Calculated properties

compound & symmetry & case & method & remark & result \\
\hline
monoclinic HfO$_{2}$ & P2$_{1}$/c & nearest-neighbor Ti$_\text{Hf}$–In$_\text{Hf}$ pair, charge 0, spin 1/2, about C1 symmetry, nucleus: O with 3 Hf at 2.04 to 2.15 Å, 2.67 Å from the atom with the most spin & PBEsol on HSE06 geometries & a lower, rearranged state exists & Fermi contact hyperfine coupling a$_{iso}$ of ¹⁷O -7.50 MHz; anisotropic ¹⁷O hyperfine coupling constant b (A∥ = a + 2b) -12.6 MHz; e²qQ/h for ¹⁷O 1.06 MHz; net unpaired spin inside the atomic Voronoi polyhedron 0.080 electrons \\
a-In–Ga–Zn–O with cation ratio In:Ga:Zn = 1:3:6 & - & Ga atom (bonded to 4 O; 1.99 Å from the defect) at an O vacancy (charge +2; the missing O was bonded to 2 Ga and 1 Zn; nearest metals Ga at 1.6 Å, Ga at 2.0 Å, Zn at 2.4 Å, Ga at 3.3 Å and Zn at 3.3 Å) & HSE06 on r2SCAN geometries & such values missed their lab check; a learned potential made the glass; includes a lasting rearrangement of the glass & C_Q(⁷¹Ga) 19.6 MHz \\
CoSi & P2$_{1}$3 & freestanding 3.07-nm-thick (100)-oriented thin film, 56 atomic layers, both faces Co/Si-terminated and cut 1.32 Å above the next Co/Si layer & PBEsol on rescaled r2SCAN geometries & functionals differ widely on its moments & Fermi-level DOS per atom 0.317 states/(eV atom) \\
S-substituted AlP (F-43m, 1.56% S occupancy on the P site, 3.8×10²⁰ cm⁻³) & - & periodic array of neutral dopants, at the undoped r2SCAN lattice, no spin-orbit coupling & TASK on r2SCAN geometries & not checked against measurements & calculated intrinsic band gap of the host material 2.491 eV \\
C-substituted AlP (F-43m, 1.56% C occupancy on the Al site, 3.8×10²⁰ cm⁻³) & - & periodic array of neutral dopants, at the undoped r2SCAN lattice & r2SCAN & not checked against measurements & average linear lattice strain if the cell were allowed to relax -0.292 %; linear lattice strain per unit dopant concentration -7.69 Å^3; calculated E$_{g}$(strained) − E$_{g}$(unstrained) for the dopant-induced lattice strain alone -0.016 eV \\
hydroxylated monoclinic ZrO2(-111), with 4.5 bridging OH per nm² & - & surface Zr atom (bonded to 6 O, and to N of the adsorbate; 1.4 Å below the adsorbate-free surface's top heavy atom; one of 2 alike) beside intact adsorbed Ti(NMe2)4, coverage 0.75 per nm² & PBEsol ΔSCF on r2SCAN+rVV10 geometries & its lab check passed, but had no case like this; a bond of the surface opens; less sure for a transition metal in a compound & Zr 3d5/2 core-level shift with respect to the substrate line -0.28 eV \\
an O vacancy with added N near the interface of amorphous Al2O3 on ZnO(11-20) & - & 0.5 Å into the ZnO from interface 1 & HSE06 & one site in one model; a metastable level; the defect moves or rebonds away from this site; an unsure charge correction; its depth differs with its charge; this method missed its lab check & E(+5/+4) − E$_{V}$, with E$_{V}$ of ZnO 1.01 eV \\
transition state 3 for aqueous-phase rupture of the Si–N bond by OH⁻ in a SiF$_{3}$-NHSi(NH$_{2}$)$_{3}$ cluster representing silicon nitride & - & 3 further explicit waters, etchant at 1 mol/L, associative path; at this point: H transfer & B3LYP-D4/C-PCM & - & Si–N distance to the leaving group 2.033 Å; magnitude of the imaginary frequency ν‡ 654 cm⁻¹ \\
luzonite-type Ga$_{3}$AlAs$_{4}$ & - & Hf$_\text{Al}$, an ordered alloy, with the pure elements as reservoirs & r2SCAN with HSE06 band edges & not checked against measurements & defect formation energy with E$_{F}$ halfway between the VBM and CBM 0.97 eV; favored charge state for the Fermi level at the gap center 1 e \\
dissociative electron attachment to gas-phase ZrCl$_{3}$(O$_{2}$CH) forming O$_{2}$CH⁻ and ZrCl$_{3}$ & - & - & CCSD(T)//ωB97X-D3(BJ) & not checked against measurements & thermodynamic threshold (T = 0 K) 1.88 eV \\
heavily rhenium-doped β-Ga$_{2}$O$_{3}$ (C2/m) with dopants occupying 8.33% of the gallium sites (3.2×10²¹ atoms/cm³) & - & periodic array of neutral dopants, site beside 6 O, at the undoped r2SCAN lattice, no spin-orbit coupling & HSE06 on r2SCAN geometries & not checked against measurements & calculated mean position of the majority-spin Re d level in the band gap with respect to the valence band top 3.03 eV; calculated minimum energy of the spin-majority Re d level in the band gap, measured from the valence band maximum 2.71 eV; calculated maximum energy of the majority-spin Re d-derived gap states above the VBM 3.37 eV; filling of the majority-spin rhenium d level in the gap 100 %; localization on Re of the majority-spin Re d level in the gap 78 % \\
MoI$_{4}$ on B/Mo(110) at an B precoverage of 23.2 atoms/nm² & - & 1.12 nm² cell & rev-vdW-DF2 & - & nearest-neighbour Mo_ads–B_surf distance 2.31 Å; shortest Mo(adsorbate)–Mo(surface) bond length 3.10 Å; nearest-neighbour I_ads–B_surf distance 2.28 Å; largest Mo-I bond length inside the adsorbate 2.92 Å \\
thermally activated ALD of Pt on platinum (111) with a Pt(CH$_{3}$)$_{2}$(η⁴-1,5-cod) half-cycle followed by the H$_{2}$ half-cycle & - & doses: 10 Pa for 2 s then 100 Pa for 10 s, with 5 s purges, cod: 1,5-cyclooctadiene & a mean-field microkinetic model on r2SCAN+rVV10//rev-vdW-DF2 (worse than guessing on published processes) & this model missed its lab check; the precursor already loosens a ligand as it lands; the model has no sink for the precursor's carbon, so any that stays limits growth & minimum temperature of the ALD window, scanned from 50 to 400 °C 275 °C \\
the reaction SiIOC(CH3)(CHC(CH3)(O))* → SiOC(CH3)(CHC(CH3)(O))* + I* on Ni/Si-terminated NiSi(010) (axes b < a < c) & - & - & rev-vdW-DF2 & this method missed its lab check; the saddle has no imaginary mode on a rigid slab & transition-state energy relative to the adsorbed reactant 0.75 eV \\
a-In–Ga–Zn–O with cation ratio In:Ga:Zn = 2:3:1 & - & Zn atom (bonded to 4 O; to 5 O without the defect; 2.26 Å from the defect) at an O vacancy with one H 6.0 Å away (charge -1; as H on metal; the missing O was bonded to 1 In and 2 Ga; the metals nearest to the vacant site are In at 2.0 Å, Zn at 2.3 Å, Ga at 2.5 Å, Ga at 3.0 Å and In at 3.1 Å) & r2SCAN & such values missed their lab check; a learned potential made the glass; it may ionize in a larger cell; metals trap two of the electrons, and in HSE06 such forms are almost never as stable as charge +1 & ⁶⁷Zn C_Q 17.1 MHz; quadrupole asymmetry parameter η 0.72 \\
GaP & - & Sn$_\text{P}$, charge 0, spin 1/2, about C1 symmetry, nucleus: Ga with 3 P at 2.33 to 2.34 Å and 1 Sn at 2.66 Å, 2.66 Å from the atom with the most spin & r2SCAN on HSE06 geometries & - & net unpaired spin inside the atomic Voronoi polyhedron 0.176 electrons \\
Ni(111) with a single adatom & - & added Ni atom (originally bonded to 3 Ni) carrying 2 Cl, 1.30 nm² cell & r2SCAN+rVV10 & - & Bader charge on Ni 0.49 e; net Bader charge of all ligands -1.08 e; outward atomic displacement of Ni 0.17 Å; d$_{min}$(Ni–surface) 2.35 Å; number of remaining Ni–surface bonds 2 \\
perovskite SrHfO$_{3}$ with 1 La and 1 Na both substituting for Sr per 8 formula units & - & lowest arrangement found, stress-free, space group Pm & r2SCAN+rVV10 & not checked against measurements & average length of the bonds to strontium 2.667 Å; d$_{min}$ of Sr bonds 2.489 Å; effective coordination number of Sr 8.1; maximum deviation of strontium from its ideal crystallographic position 0.21 Å; average length of the bonds to lanthanum 2.573 Å; d$_{min}$ of La bonds 2.428 Å \\
V_Si–H complex near the interface of HfO$_{2}$ on Si(001) & - & 3.1 Å into the Si from interface 1, the upper (001) face of Si against HfO2 & TASK & one site in one model; shallow levels aren't counted; the passivant doesn't stay bonded at the defect; includes a wider rearrangement of the stack; its rebonding leaves an atom further out short of a bond; its depth differs with its charge & stable defect charge at E$_{F}$ − E$_{V}$ = 0, with E$_{V}$ that of Si 3 e; stable defect charge at the n-type limit of the Si gap (E$_{F}$ = E$_{CBM}$) -1 e \\
wurtzite AlN & P63mc & Mg on Al's site next to Zr on Al's site, charge -1, spin 1/2, about Cs symmetry, nucleus: Al with 4 N at 1.84 to 1.90 Å, 3.25 Å from the atom with the most spin, mean of 2 alike & PBEsol on HSE06 geometries & - & ²⁷Al C$_{Q}$ 2.78 MHz; net unpaired spin inside the atomic Voronoi polyhedron 0.009 electrons \\
a 6-layer stack of WSe2 in AbA CaC BcB CaC AbA BcB stacking & - & sites lettered from the bottom, anions in capitals & rev-vdW-DF2 with spin-orbit coupling & not checked against measurements & wavefunction weight on layer 5 from the bottom at the conduction band edge E$_{c}$ 8 %; wavefunction weight on layer 6 from the bottom at the conduction band edge E$_{c}$ 2 % \\
reaction AlH3(N(CH3)3)* → AlH2(N(CH3)3)* + H* on Al/Sc-terminated Al3Sc(111) precovered with 5.2 I per nm² & - & 1.16 nm² cell & harmonic transition-state theory on rev-vdW-DF2 & this method missed its lab check on clean surfaces' barriers; may be too fast, as any rise to the separated fragments isn't counted & log10 of the reactive sticking probability at 300 °C, assuming no blocking by the layer 0.0 \\
amorphous Ga-Zn mixed oxide with a molar Ga-to-Zn ratio of 1:5 & - & O atom (bonded to 2 Ga and 1 Zn; 2.96 Å from the defect) at an O vacancy with one H 2.8 Å away (charge -1; as H on metal; the missing O was bonded to 1 Ga and 2 Zn; the metals nearest to the vacant site are Zn at 1.5 Å, Ga at 1.6 Å, Zn at 1.9 Å, Zn at 3.2 Å and Zn at 3.5 Å) & LAK on r2SCAN geometries & such values missed their lab check; a learned potential made the glass; metals trap two of the electrons, and in HSE06 such forms are almost never as stable as charge +1 & ¹⁷O quadrupolar coupling constant C_Q 4.96 MHz \\
amorphous In-Zn mixed oxide with a molar In-to-Zn ratio of 5:1 & - & O atom (bonded to 3 In and 1 Zn at 2.05 to 2.34 Å), defect-free, quenched sample 5 & LAK on r2SCAN geometries & such values missed their lab check; a learned potential made the glass & ¹⁷O quadrupolar coupling constant C_Q 3.37 MHz \\